DFT results

Compound & Symmetry & Case & Theory & Remark & Result \\
\hline
CaCu₂SiSe₄ & I4̄2m, no. 121 & - & SevenNet-0 (machine-learned potential) & doubtful: it relaxed to a cell whose proportions differ from the given one's by over 8% & elastic modulus C11 90.63 GPa; elastic modulus C12 56.94 GPa; elastic modulus C13 44.17 GPa; elastic modulus C33 38.76 GPa; elastic modulus C44 15.40 GPa \\
Si₇C & P4̄m2, no. 115 & +0.5% biaxial strain in the (001) plane & MS1 & - & theoretical minimum vertical band gap 0.162 eV \\